Relaxed structures from a DFT study of an adlayer of acac on Ir(100)

They can include metastable forms and reference structures, such as a clean host or a free molecule. Learned potentials proposed many of the starting structures, and made any amorphous part.

A slab (C15H21Ir80O6), relaxed in rev-vdW-DF2 with the first 48 atoms held:
122
Lattice="10.9144 0 0 0 10.9144 0 0 0 27.5" pbc="T T F"
Ir 0 0 6
Ir 2.729 0 6
Ir 5.457 0 6
Ir 8.186 0 6
Ir 0 2.729 6
Ir 2.729 2.729 6
Ir 5.457 2.729 6
Ir 8.186 2.729 6
Ir 0 5.457 6
Ir 2.729 5.457 6
Ir 5.457 5.457 6
Ir 8.186 5.457 6
Ir 0 8.186 6
Ir 2.729 8.186 6
Ir 5.457 8.186 6
Ir 8.186 8.186 6
Ir 1.364 1.364 7.929
Ir 4.093 1.364 7.929
Ir 6.822 1.364 7.929
Ir 9.55 1.364 7.929
Ir 1.364 4.093 7.929
Ir 4.093 4.093 7.929
Ir 6.822 4.093 7.929
Ir 9.55 4.093 7.929
Ir 1.364 6.822 7.929
Ir 4.093 6.822 7.929
Ir 6.822 6.822 7.929
Ir 9.55 6.822 7.929
Ir 1.364 9.55 7.929
Ir 4.093 9.55 7.929
Ir 6.822 9.55 7.929
Ir 9.55 9.55 7.929
Ir 0 0 9.859
Ir 2.729 0 9.859
Ir 5.457 0 9.859
Ir 8.186 0 9.859
Ir 0 2.729 9.859
Ir 2.729 2.729 9.859
Ir 5.457 2.729 9.859
Ir 8.186 2.729 9.859
Ir 0 5.457 9.859
Ir 2.729 5.457 9.859
Ir 5.457 5.457 9.859
Ir 8.186 5.457 9.859
Ir 0 8.186 9.859
Ir 2.729 8.186 9.859
Ir 5.457 8.186 9.859
Ir 8.186 8.186 9.859
Ir 4.083 1.338 11.848
Ir 1.375 1.351 11.815
Ir 6.802 1.359 11.816
Ir 9.531 1.392 11.796
Ir 1.381 4.106 11.806
Ir 4.075 4.066 11.833
Ir 6.846 4.086 11.828
Ir 9.553 4.103 11.803
Ir 1.392 6.815 11.838
Ir 4.088 6.819 11.809
Ir 6.802 6.842 11.82
Ir 9.533 6.798 11.819
Ir 1.36 9.543 11.808
Ir 4.097 9.549 11.812
Ir 9.553 9.549 11.79
Ir 6.83 9.569 11.825
Ir 0.013 2.768 13.612
Ir 5.443 5.486 13.623
Ir 10.909 5.476 13.631
Ir 8.208 8.182 13.625
Ir 10.898 8.188 13.629
Ir 5.471 0.041 13.693
Ir 10.876 0.048 13.687
Ir 2.732 2.712 13.697
Ir 8.213 2.688 13.718
Ir 5.487 2.797 13.702
Ir 2.711 5.456 13.717
Ir 8.182 5.508 13.707
Ir 2.688 8.191 13.706
Ir 8.2 10.834 13.664
Ir 2.682 10.899 13.694
Ir 5.506 8.208 13.752
O 8.733 1.16 15.264
O 7.659 4.013 15.273
C 10.134 0.925 15.502
C 6.272 3.69 15.505
C 10.809 2.309 15.64
C 4.179 8.392 15.631
O 2.693 10.34 15.633
O 5.431 10.49 15.636
C 5.532 5.03 15.658
C 2.813 8.984 15.685
C 5.444 9.138 15.728
O 2.323 2.426 15.774
O 3.111 5.176 15.794
H 4.224 7.409 16.099
H 10.1 2.97 16.179
H 6.224 5.702 16.2
C 1.204 2.394 16.339
H 6.788 1.804 16.436
C 4.226 5.071 16.367
H 0.828 8.54 16.401
H 7.473 9.03 16.416
H 9.755 9.953 16.483
C 6.176 2.69 16.646
H 2.006 7.243 16.7
C 1.871 8.332 16.681
C 6.483 8.658 16.72
C 10.256 10.908 16.694
H 5.136 2.354 16.779
H 6.527 7.564 16.784
H 0.4 10.712 16.913
H 9.776 0.454 17.579
H 6.542 3.153 17.584
H 2.06 8.746 17.69
H 6.241 9.073 17.715
C 1.211 2.568 17.831
C 4.204 5.069 17.87
H 1.012 3.635 18.041
H 2.193 2.305 18.243
H 4.447 4.061 18.241
H 3.215 5.363 18.242
H 0.417 1.986 18.313
H 4.975 5.746 18.268

A slab (C15H21Ir80O6), relaxed in rev-vdW-DF2 with the first 48 atoms held:
122
Lattice="10.9144 0 0 0 10.9144 0 0 0 27.5" pbc="T T F"
Ir 0 0 6
Ir 2.729 0 6
Ir 5.457 0 6
Ir 8.186 0 6
Ir 0 2.729 6
Ir 2.729 2.729 6
Ir 5.457 2.729 6
Ir 8.186 2.729 6
Ir 0 5.457 6
Ir 2.729 5.457 6
Ir 5.457 5.457 6
Ir 8.186 5.457 6
Ir 0 8.186 6
Ir 2.729 8.186 6
Ir 5.457 8.186 6
Ir 8.186 8.186 6
Ir 1.364 1.364 7.929
Ir 4.093 1.364 7.929
Ir 6.822 1.364 7.929
Ir 9.55 1.364 7.929
Ir 1.364 4.093 7.929
Ir 4.093 4.093 7.929
Ir 6.822 4.093 7.929
Ir 9.55 4.093 7.929
Ir 1.364 6.822 7.929
Ir 4.093 6.822 7.929
Ir 6.822 6.822 7.929
Ir 9.55 6.822 7.929
Ir 1.364 9.55 7.929
Ir 4.093 9.55 7.929
Ir 6.822 9.55 7.929
Ir 9.55 9.55 7.929
Ir 0 0 9.859
Ir 2.729 0 9.859
Ir 5.457 0 9.859
Ir 8.186 0 9.859
Ir 0 2.729 9.859
Ir 2.729 2.729 9.859
Ir 5.457 2.729 9.859
Ir 8.186 2.729 9.859
Ir 0 5.457 9.859
Ir 2.729 5.457 9.859
Ir 5.457 5.457 9.859
Ir 8.186 5.457 9.859
Ir 0 8.186 9.859
Ir 2.729 8.186 9.859
Ir 5.457 8.186 9.859
Ir 8.186 8.186 9.859
Ir 1.357 1.358 11.797
Ir 4.087 1.379 11.799
Ir 6.823 1.383 11.792
Ir 9.568 1.376 11.82
Ir 1.358 4.107 11.798
Ir 4.121 4.113 11.824
Ir 6.848 4.091 11.84
Ir 4.083 6.809 11.823
Ir 6.84 6.837 11.839
Ir 9.568 6.8 11.81
Ir 1.377 9.53 11.82
Ir 9.519 9.524 11.82
Ir 4.088 9.564 11.785
Ir 6.823 9.555 11.797
Ir 9.553 4.082 11.859
Ir 1.378 6.844 11.859
Ir 2.724 0.015 13.618
Ir 5.43 0.03 13.608
Ir 8.14 0.022 13.634
Ir 5.447 2.717 13.636
Ir 5.431 8.244 13.614
Ir 0.035 2.696 13.695
Ir 2.732 2.715 13.656
Ir 8.146 2.706 13.709
Ir 2.704 5.396 13.697
Ir 8.206 5.398 13.675
Ir 10.894 5.472 13.689
Ir 0.06 8.19 13.675
Ir 2.746 8.196 13.73
Ir 10.875 10.877 13.682
Ir 5.424 5.458 13.764
Ir 8.118 8.271 13.795
O 9.694 8.736 15.235
O 7.78 6.717 15.326
C 10.015 10.126 15.492
O 0.639 2.831 15.607
C 1.99 3.111 15.618
C 4.86 7.952 15.606
O 3.475 8.062 15.633
C 2.329 4.63 15.681
C 6.665 6.02 15.706
C 5.308 6.506 15.667
C 8.673 10.858 15.656
O 8.545 2.359 15.759
O 0.136 5.601 15.773
H 3.27 4.724 16.236
H 8.001 10.188 16.227
C 8.648 1.257 16.346
C 1.287 5.467 16.282
H 4.649 5.906 16.311
H 0.991 9.606 16.404
H 5.247 9.906 16.447
H 2.558 1.229 16.518
H 7.974 4.501 16.516
C 2.703 2.304 16.696
H 3.784 2.51 16.689
H 6.235 4.164 16.733
C 6.999 4.954 16.724
H 6.577 8.719 16.683
C 5.486 8.852 16.659
C 0.084 10.177 16.65
H 0.372 0.304 16.856
H 2.26 7.029 17.284
C 1.562 6.211 17.548
H 5.073 8.585 17.65
H 10.541 9.735 17.556
H 2.287 2.563 17.689
H 7.032 5.431 17.721
C 8.607 1.302 17.846
H 0.636 6.642 17.951
H 7.562 1.129 18.159
H 8.92 2.289 18.207
H 9.218 0.51 18.296
H 2.059 5.572 18.293

A slab (C15H21Ir80O6), relaxed in rev-vdW-DF2 with the first 48 atoms held:
122
Lattice="10.9144 0 0 0 10.9144 0 0 0 27.5" pbc="T T F"
Ir 0 0 6
Ir 2.729 0 6
Ir 5.457 0 6
Ir 8.186 0 6
Ir 0 2.729 6
Ir 2.729 2.729 6
Ir 5.457 2.729 6
Ir 8.186 2.729 6
Ir 0 5.457 6
Ir 2.729 5.457 6
Ir 5.457 5.457 6
Ir 8.186 5.457 6
Ir 0 8.186 6
Ir 2.729 8.186 6
Ir 5.457 8.186 6
Ir 8.186 8.186 6
Ir 1.364 1.364 7.929
Ir 4.093 1.364 7.929
Ir 6.822 1.364 7.929
Ir 9.55 1.364 7.929
Ir 1.364 4.093 7.929
Ir 4.093 4.093 7.929
Ir 6.822 4.093 7.929
Ir 9.55 4.093 7.929
Ir 1.364 6.822 7.929
Ir 4.093 6.822 7.929
Ir 6.822 6.822 7.929
Ir 9.55 6.822 7.929
Ir 1.364 9.55 7.929
Ir 4.093 9.55 7.929
Ir 6.822 9.55 7.929
Ir 9.55 9.55 7.929
Ir 0 0 9.859
Ir 2.729 0 9.859
Ir 5.457 0 9.859
Ir 8.186 0 9.859
Ir 0 2.729 9.859
Ir 2.729 2.729 9.859
Ir 5.457 2.729 9.859
Ir 8.186 2.729 9.859
Ir 0 5.457 9.859
Ir 2.729 5.457 9.859
Ir 5.457 5.457 9.859
Ir 8.186 5.457 9.859
Ir 0 8.186 9.859
Ir 2.729 8.186 9.859
Ir 5.457 8.186 9.859
Ir 8.186 8.186 9.859
Ir 1.365 1.369 11.803
Ir 4.099 1.376 11.798
Ir 6.839 1.374 11.807
Ir 9.569 1.382 11.824
Ir 1.356 4.115 11.801
Ir 4.122 4.106 11.822
Ir 4.073 6.806 11.816
Ir 6.818 6.808 11.8
Ir 9.575 6.819 11.823
Ir 1.383 9.533 11.835
Ir 9.529 9.527 11.805
Ir 4.088 9.564 11.786
Ir 6.823 9.56 11.789
Ir 6.854 4.076 11.853
Ir 9.553 4.085 11.864
Ir 1.366 6.858 11.874
Ir 2.74 0.019 13.621
Ir 5.446 0.024 13.614
Ir 5.449 2.709 13.642
Ir 5.439 8.233 13.6
Ir 8.126 8.22 13.649
Ir 0.045 2.716 13.706
Ir 2.745 2.73 13.659
Ir 8.155 2.679 13.735
Ir 2.704 5.41 13.685
Ir 8.197 5.389 13.684
Ir 5.43 5.462 13.73
Ir 10.886 5.468 13.695
Ir 2.759 8.193 13.749
Ir 10.872 8.231 13.716
Ir 8.189 10.883 13.658
Ir 10.906 10.904 13.661
O 7.875 6.78 15.331
O 0.684 2.898 15.611
C 2.03 3.202 15.619
C 5.416 6.482 15.65
C 4.925 7.923 15.599
O 3.538 8.008 15.629
O 10.412 8.869 15.579
C 10.358 10.253 15.615
C 2.335 4.729 15.681
C 6.802 6.067 15.736
C 8.863 10.766 15.654
O 8.503 2.261 15.783
O 0.125 5.655 15.768
H 3.272 4.852 16.237
H 8.305 9.986 16.203
C 8.622 1.141 16.346
C 1.274 5.541 16.284
H 4.785 5.865 16.307
H 5.257 9.887 16.435
H 2.705 1.353 16.537
H 1.377 10.388 16.531
H 8.159 4.602 16.565
C 5.539 8.843 16.64
H 6.635 8.756 16.641
C 2.782 2.435 16.703
H 3.848 2.706 16.692
H 6.43 4.181 16.728
C 7.156 5.005 16.749
C 0.357 10.756 16.716
H 0.365 0.939 16.757
H 2.232 7.096 17.306
C 1.525 6.281 17.556
H 5.157 8.56 17.64
H 2.353 2.678 17.694
H 0.021 10.345 17.686
C 8.399 1.134 17.832
H 7.136 5.473 17.751
H 0.594 6.716 17.939
H 7.33 0.918 18.006
H 8.981 0.349 18.331
H 8.625 2.119 18.26
H 2.008 5.637 18.307

A slab (C20H28Ir80O8), relaxed in rev-vdW-DF2 with the first 48 atoms held:
136
Lattice="10.9144 0 0 0 10.9144 0 0 0 27.5" pbc="T T F"
Ir 0 0 6
Ir 2.729 0 6
Ir 5.457 0 6
Ir 8.186 0 6
Ir 0 2.729 6
Ir 2.729 2.729 6
Ir 5.457 2.729 6
Ir 8.186 2.729 6
Ir 0 5.457 6
Ir 2.729 5.457 6
Ir 5.457 5.457 6
Ir 8.186 5.457 6
Ir 0 8.186 6
Ir 2.729 8.186 6
Ir 5.457 8.186 6
Ir 8.186 8.186 6
Ir 1.364 1.364 7.929
Ir 4.093 1.364 7.929
Ir 6.822 1.364 7.929
Ir 9.55 1.364 7.929
Ir 1.364 4.093 7.929
Ir 4.093 4.093 7.929
Ir 6.822 4.093 7.929
Ir 9.55 4.093 7.929
Ir 1.364 6.822 7.929
Ir 4.093 6.822 7.929
Ir 6.822 6.822 7.929
Ir 9.55 6.822 7.929
Ir 1.364 9.55 7.929
Ir 4.093 9.55 7.929
Ir 6.822 9.55 7.929
Ir 9.55 9.55 7.929
Ir 0 0 9.859
Ir 2.729 0 9.859
Ir 5.457 0 9.859
Ir 8.186 0 9.859
Ir 0 2.729 9.859
Ir 2.729 2.729 9.859
Ir 5.457 2.729 9.859
Ir 8.186 2.729 9.859
Ir 0 5.457 9.859
Ir 2.729 5.457 9.859
Ir 5.457 5.457 9.859
Ir 8.186 5.457 9.859
Ir 0 8.186 9.859
Ir 2.729 8.186 9.859
Ir 5.457 8.186 9.859
Ir 8.186 8.186 9.859
Ir 1.363 1.373 11.84
Ir 4.076 1.371 11.806
Ir 6.822 1.357 11.776
Ir 9.571 1.361 11.825
Ir 1.372 4.109 11.843
Ir 4.083 4.076 11.787
Ir 6.828 4.075 11.784
Ir 1.363 6.83 11.84
Ir 4.076 6.828 11.806
Ir 6.822 6.814 11.776
Ir 9.571 6.818 11.826
Ir 4.083 9.534 11.787
Ir 6.828 9.533 11.784
Ir 1.372 9.567 11.843
Ir 9.538 4.101 11.864
Ir 9.538 9.558 11.864
Ir 5.456 5.394 13.593
Ir 5.457 10.851 13.592
Ir 0.005 0.025 13.713
Ir 2.772 0.011 13.682
Ir 2.772 2.748 13.692
Ir 5.483 2.651 13.703
Ir 10.905 2.723 13.714
Ir 8.172 2.784 13.677
Ir 8.148 5.449 13.669
Ir 0.004 5.483 13.713
Ir 2.771 5.468 13.682
Ir 5.483 8.109 13.702
Ir 2.772 8.204 13.692
Ir 8.172 8.242 13.677
Ir 10.905 8.181 13.714
Ir 8.149 10.906 13.669
O 7.644 1.493 15.269
O 7.642 6.95 15.269
C 6.227 1.725 15.484
C 6.225 7.182 15.484
C 5.577 0.333 15.621
C 5.574 5.791 15.622
O 3.165 0.131 15.766
C 0.164 2.796 15.822
O 2.588 2.819 15.815
O 0.284 5.235 15.825
O 3.162 5.59 15.766
C 0.162 8.253 15.822
O 2.587 8.275 15.815
O 0.281 10.693 15.826
C 10.523 4.156 16.026
C 10.522 9.613 16.029
H 6.321 5.179 16.152
H 6.325 10.636 16.151
C 4.288 0.17 16.327
H 10.401 2.059 16.279
C 4.285 5.628 16.327
H 10.399 7.515 16.277
C 1.51 2.64 16.418
C 1.508 8.095 16.416
H 8.704 5.19 16.541
H 8.702 10.645 16.546
H 6.607 3.51 16.639
H 6.608 8.967 16.639
C 6.056 2.57 16.73
H 8.619 3.387 16.676
C 6.054 8.029 16.73
H 8.62 8.841 16.682
C 9.248 4.273 16.808
C 9.248 9.729 16.812
H 4.989 2.797 16.875
H 4.988 8.258 16.873
H 6.442 2.03 17.618
H 6.438 7.488 17.618
C 4.284 5.431 17.823
C 4.288 10.89 17.823
H 1.31 1.184 17.932
C 1.564 2.257 17.868
H 9.536 4.338 17.878
H 1.306 6.633 17.925
C 1.562 7.705 17.865
H 9.538 9.794 17.882
H 5.112 4.777 18.13
H 5.125 10.25 18.134
H 3.326 5.01 18.154
H 3.335 10.455 18.152
H 4.428 0.947 18.322
H 2.566 2.418 18.283
H 4.441 6.399 18.324
H 2.564 7.863 18.281
H 0.813 2.809 18.453
H 0.811 8.255 18.453

A slab (C20H28Ir80O8), relaxed in rev-vdW-DF2 with the first 48 atoms held:
136
Lattice="10.9144 0 0 0 10.9144 0 0 0 27.5" pbc="T T F"
Ir 0 0 6
Ir 2.729 0 6
Ir 5.457 0 6
Ir 8.186 0 6
Ir 0 2.729 6
Ir 2.729 2.729 6
Ir 5.457 2.729 6
Ir 8.186 2.729 6
Ir 0 5.457 6
Ir 2.729 5.457 6
Ir 5.457 5.457 6
Ir 8.186 5.457 6
Ir 0 8.186 6
Ir 2.729 8.186 6
Ir 5.457 8.186 6
Ir 8.186 8.186 6
Ir 1.364 1.364 7.929
Ir 4.093 1.364 7.929
Ir 6.822 1.364 7.929
Ir 9.55 1.364 7.929
Ir 1.364 4.093 7.929
Ir 4.093 4.093 7.929
Ir 6.822 4.093 7.929
Ir 9.55 4.093 7.929
Ir 1.364 6.822 7.929
Ir 4.093 6.822 7.929
Ir 6.822 6.822 7.929
Ir 9.55 6.822 7.929
Ir 1.364 9.55 7.929
Ir 4.093 9.55 7.929
Ir 6.822 9.55 7.929
Ir 9.55 9.55 7.929
Ir 0 0 9.859
Ir 2.729 0 9.859
Ir 5.457 0 9.859
Ir 8.186 0 9.859
Ir 0 2.729 9.859
Ir 2.729 2.729 9.859
Ir 5.457 2.729 9.859
Ir 8.186 2.729 9.859
Ir 0 5.457 9.859
Ir 2.729 5.457 9.859
Ir 5.457 5.457 9.859
Ir 8.186 5.457 9.859
Ir 0 8.186 9.859
Ir 2.729 8.186 9.859
Ir 5.457 8.186 9.859
Ir 8.186 8.186 9.859
Ir 1.382 1.345 11.816
Ir 4.082 1.353 11.835
Ir 6.804 1.37 11.8
Ir 9.536 1.396 11.8
Ir 1.381 4.103 11.82
Ir 4.083 4.073 11.827
Ir 6.866 4.097 11.839
Ir 9.565 4.102 11.828
Ir 1.358 6.793 11.848
Ir 4.078 6.819 11.798
Ir 6.822 6.839 11.81
Ir 9.537 6.787 11.85
Ir 1.353 9.527 11.797
Ir 4.104 9.565 11.792
Ir 6.829 9.563 11.816
Ir 9.547 9.553 11.779
Ir 0.031 2.721 13.631
Ir 5.454 5.496 13.604
Ir 8.086 8.233 13.648
Ir 8.183 10.857 13.645
Ir 5.466 0.05 13.685
Ir 10.873 0.012 13.665
Ir 2.742 2.714 13.702
Ir 8.225 2.691 13.715
Ir 5.494 2.798 13.7
Ir 0.017 5.427 13.741
Ir 2.739 5.469 13.708
Ir 0.045 8.204 13.664
Ir 2.72 8.204 13.664
Ir 5.398 8.21 13.689
Ir 2.717 10.889 13.676
Ir 8.214 5.605 13.899
O 7.663 4.007 15.249
O 9.469 7.962 15.173
O 8.725 1.115 15.272
C 10.102 0.764 15.51
C 6.283 3.696 15.499
C -0.001 2.053 15.617
C 5.548 5.038 15.62
C 9.168 6.622 15.589
C 3.152 8.96 15.61
O 2.913 10.323 15.598
C 4.684 8.577 15.675
O 2.39 2.398 15.777
O 3.154 5.217 15.803
C 10.49 5.929 15.819
O 5.687 10.742 15.755
H 0.352 6.689 15.99
H 10.28 2.768 16.181
H 6.223 5.727 16.154
C 1.31 2.05 16.317
H 4.757 7.644 16.253
C 5.439 9.65 16.329
C 4.274 5.082 16.354
H 9.472 9.835 16.424
H 6.835 1.86 16.486
H 7.382 7.378 16.512
H 1.288 8.546 16.606
C 6.218 2.744 16.681
H 2.486 7.233 16.746
C 2.355 8.32 16.736
C 10.112 10.694 16.663
C 8.251 6.767 16.795
H 0.212 10.323 16.85
H 5.182 2.412 16.853
C 10.512 4.996 16.986
H 7.939 5.788 17.175
O 9.605 4.221 17.29
H 1.709 4.94 17.327
H 9.728 0.272 17.576
H 6.612 3.244 17.585
H 8.8 7.294 17.599
H 2.683 8.735 17.711
C 1.403 1.711 17.779
C 5.815 9.555 17.778
H 1.709 0.655 17.859
C 4.301 5.049 17.862
C 0.793 5.127 17.902
H 6.187 8.552 18.028
H 6.563 10.316 18.035
H 3.845 4.111 18.215
H 5.327 5.102 18.245
H 0.446 1.849 18.295
H 2.187 2.318 18.251
H 3.707 5.88 18.272
H 0.863 6.159 18.284
H 4.907 9.727 18.384
H 0.699 4.429 18.743

A slab (C20H28Ir80O8), relaxed in rev-vdW-DF2 with the first 48 atoms held:
136
Lattice="10.9144 0 0 0 10.9144 0 0 0 27.5" pbc="T T F"
Ir 0 0 6
Ir 2.729 0 6
Ir 5.457 0 6
Ir 8.186 0 6
Ir 0 2.729 6
Ir 2.729 2.729 6
Ir 5.457 2.729 6
Ir 8.186 2.729 6
Ir 0 5.457 6
Ir 2.729 5.457 6
Ir 5.457 5.457 6
Ir 8.186 5.457 6
Ir 0 8.186 6
Ir 2.729 8.186 6
Ir 5.457 8.186 6
Ir 8.186 8.186 6
Ir 1.364 1.364 7.929
Ir 4.093 1.364 7.929
Ir 6.822 1.364 7.929
Ir 9.55 1.364 7.929
Ir 1.364 4.093 7.929
Ir 4.093 4.093 7.929
Ir 6.822 4.093 7.929
Ir 9.55 4.093 7.929
Ir 1.364 6.822 7.929
Ir 4.093 6.822 7.929
Ir 6.822 6.822 7.929
Ir 9.55 6.822 7.929
Ir 1.364 9.55 7.929
Ir 4.093 9.55 7.929
Ir 6.822 9.55 7.929
Ir 9.55 9.55 7.929
Ir 0 0 9.859
Ir 2.729 0 9.859
Ir 5.457 0 9.859
Ir 8.186 0 9.859
Ir 0 2.729 9.859
Ir 2.729 2.729 9.859
Ir 5.457 2.729 9.859
Ir 8.186 2.729 9.859
Ir 0 5.457 9.859
Ir 2.729 5.457 9.859
Ir 5.457 5.457 9.859
Ir 8.186 5.457 9.859
Ir 0 8.186 9.859
Ir 2.729 8.186 9.859
Ir 5.457 8.186 9.859
Ir 8.186 8.186 9.859
Ir 1.342 1.362 11.819
Ir 4.096 1.355 11.843
Ir 6.821 1.371 11.8
Ir 9.549 1.378 11.804
Ir 1.395 4.087 11.823
Ir 4.094 4.099 11.784
Ir 6.821 4.134 11.817
Ir 9.526 4.085 11.822
Ir 1.365 6.828 11.8
Ir 4.09 6.812 11.843
Ir 6.844 6.819 11.819
Ir 9.552 6.835 11.804
Ir 6.791 9.544 11.823
Ir 9.575 9.542 11.822
Ir 1.365 9.591 11.817
Ir 4.092 9.556 11.784
Ir 8.199 0.023 13.605
Ir 5.469 2.771 13.595
Ir 10.902 5.48 13.605
Ir 2.717 8.228 13.595
Ir 10.912 0.03 13.703
Ir 2.738 2.713 13.701
Ir 8.198 2.712 13.698
Ir 0.013 2.789 13.693
Ir 5.458 5.403 13.685
Ir 8.188 5.487 13.703
Ir 5.448 8.17 13.701
Ir 8.172 8.246 13.693
Ir 10.902 8.169 13.698
Ir 2.727 10.86 13.685
Ir 5.471 0.102 13.881
Ir 2.715 5.559 13.881
O 3.226 1.256 15.268
O 2.14 3.97 15.272
O 4.96 6.713 15.268
O 6.046 9.427 15.272
C 0.738 3.681 15.497
C 7.447 9.139 15.497
C 4.623 1.083 15.574
C 5.267 2.49 15.639
C 0.05 5.048 15.64
C 3.563 6.54 15.574
C 2.919 7.947 15.639
C 8.136 10.505 15.64
O 7.702 2.605 15.806
O 8.551 5.275 15.783
O 0.484 8.062 15.805
O 10.549 10.733 15.783
H 4.52 3.149 16.118
H 3.666 8.607 16.118
H 7.428 0.243 16.179
H 0.759 5.7 16.179
C 6.561 2.693 16.332
C 9.67 5.183 16.344
C 1.625 8.15 16.332
C 9.431 10.639 16.344
H 1.182 1.806 16.485
H 7.002 7.263 16.484
C 0.635 2.736 16.683
C 7.55 8.193 16.683
H 4.023 4.82 16.823
H 4.162 10.278 16.823
C 4.659 0.337 16.902
H 10.492 2.495 16.872
C 3.527 5.794 16.902
H 8.607 7.951 16.872
H 5.687 0.161 17.251
H 2.499 5.618 17.251
H 1.067 3.212 17.587
H 7.118 8.669 17.587
H 4.124 0.946 17.654
H 4.062 6.403 17.654
C 6.524 3.157 17.764
H 6.289 4.237 17.754
C 9.686 5.349 17.84
C 1.662 8.613 17.764
H 1.897 9.693 17.755
C 9.415 10.803 17.841
H 8.87 0.816 18.087
H 10.219 6.284 18.083
H 7.502 3.022 18.244
H 8.666 5.405 18.238
H 0.684 8.478 18.245
H 10.435 10.871 18.236
H 5.733 2.653 18.337
H 10.242 4.531 18.322
H 2.453 8.109 18.337
H 8.871 9.976 18.321

A slab (C20H28Ir80O8), relaxed in rev-vdW-DF2 with the first 48 atoms held:
136
Lattice="10.9144 0 0 0 10.9144 0 0 0 27.5" pbc="T T F"
Ir 0 0 6
Ir 2.729 0 6
Ir 5.457 0 6
Ir 8.186 0 6
Ir 0 2.729 6
Ir 2.729 2.729 6
Ir 5.457 2.729 6
Ir 8.186 2.729 6
Ir 0 5.457 6
Ir 2.729 5.457 6
Ir 5.457 5.457 6
Ir 8.186 5.457 6
Ir 0 8.186 6
Ir 2.729 8.186 6
Ir 5.457 8.186 6
Ir 8.186 8.186 6
Ir 1.364 1.364 7.929
Ir 4.093 1.364 7.929
Ir 6.822 1.364 7.929
Ir 9.55 1.364 7.929
Ir 1.364 4.093 7.929
Ir 4.093 4.093 7.929
Ir 6.822 4.093 7.929
Ir 9.55 4.093 7.929
Ir 1.364 6.822 7.929
Ir 4.093 6.822 7.929
Ir 6.822 6.822 7.929
Ir 9.55 6.822 7.929
Ir 1.364 9.55 7.929
Ir 4.093 9.55 7.929
Ir 6.822 9.55 7.929
Ir 9.55 9.55 7.929
Ir 0 0 9.859
Ir 2.729 0 9.859
Ir 5.457 0 9.859
Ir 8.186 0 9.859
Ir 0 2.729 9.859
Ir 2.729 2.729 9.859
Ir 5.457 2.729 9.859
Ir 8.186 2.729 9.859
Ir 0 5.457 9.859
Ir 2.729 5.457 9.859
Ir 5.457 5.457 9.859
Ir 8.186 5.457 9.859
Ir 0 8.186 9.859
Ir 2.729 8.186 9.859
Ir 5.457 8.186 9.859
Ir 8.186 8.186 9.859
Ir 1.379 1.356 11.795
Ir 4.083 1.377 11.818
Ir 9.569 1.355 11.79
Ir 1.374 4.106 11.818
Ir 4.078 4.085 11.795
Ir 6.803 4.084 11.79
Ir 1.379 6.813 11.795
Ir 4.083 6.835 11.818
Ir 9.569 6.812 11.79
Ir 4.078 9.542 11.795
Ir 6.803 9.541 11.79
Ir 1.374 9.563 11.818
Ir 6.867 1.365 11.85
Ir 9.505 4.094 11.85
Ir 6.867 6.823 11.85
Ir 9.505 9.551 11.85
Ir 0.035 2.681 13.617
Ir 5.423 5.41 13.617
Ir 0.035 8.138 13.617
Ir 5.423 10.867 13.617
Ir 2.712 0.018 13.683
Ir 2.745 2.747 13.683
Ir 5.462 2.669 13.715
Ir 10.91 5.398 13.715
Ir 2.712 5.475 13.683
Ir 5.462 8.126 13.715
Ir 2.745 8.204 13.683
Ir 10.91 10.855 13.715
Ir 8.152 0.037 13.754
Ir 8.22 2.765 13.754
Ir 8.152 5.494 13.754
Ir 8.22 8.222 13.754
O 7.587 1.467 15.29
O 8.785 4.195 15.29
O 7.587 6.924 15.29
O 8.785 9.653 15.29
C 6.186 1.767 15.508
C 10.186 4.495 15.508
C 6.186 7.224 15.508
C 10.186 9.952 15.508
C 5.478 0.403 15.651
C 10.894 3.13 15.651
C 5.478 5.86 15.651
C 10.894 8.587 15.651
O 3.058 0.244 15.774
O 2.399 2.972 15.774
O 3.058 5.701 15.774
O 2.399 8.43 15.774
H 10.187 2.494 16.211
H 6.184 5.224 16.212
H 10.187 7.951 16.211
H 6.184 10.681 16.212
C 4.173 0.322 16.348
C 1.284 3.049 16.348
C 4.172 5.779 16.348
C 1.285 8.506 16.348
H 9.549 0.775 16.607
H 6.825 3.505 16.605
H 9.548 6.232 16.608
H 6.824 8.962 16.605
C 6.136 2.66 16.736
C 10.237 5.387 16.737
C 6.136 8.117 16.736
C 10.237 10.845 16.737
H 0.347 0.299 16.896
H 5.112 3.029 16.897
H 0.347 5.756 16.897
H 5.112 8.486 16.896
H 6.469 2.094 17.628
H 9.905 4.82 17.628
H 6.469 7.551 17.628
H 9.906 10.278 17.628
C 4.144 0.251 17.853
C 1.313 2.977 17.852
C 4.144 5.708 17.853
C 1.314 8.435 17.852
H 3.127 0.039 18.208
H 0.612 2.208 18.21
H 2.328 2.753 18.207
H 4.836 4.93 18.21
H 3.127 5.495 18.207
H 0.613 7.665 18.21
H 2.328 8.212 18.207
H 4.835 10.387 18.209
H 4.493 1.202 18.284
H 0.978 3.933 18.283
H 4.492 6.659 18.284
H 0.977 9.39 18.283
